Computed values

WC predicts that TlSnSbBr$_6$ in P312, #149 (under biaxial strain of -2.4% in the (0001) plane) has a calculated E$_g$ of 1.91 eV.